Calculated properties

With HSE06+SOC, we obtain for holes in Ca(NH2)2 (P21/c) a Seebeck coefficient at 300 K (doping 1e+18 per cm³) of 684 μV/K, a Seebeck coefficient at 300 K (doping 1e+19 per cm³) of 487 μV/K, a Seebeck coefficient at 300 K (doping 1e+20 per cm³) of 293 μV/K and a Seebeck coefficient at 300 K (doping 1e+21 per cm³) of 132 μV/K.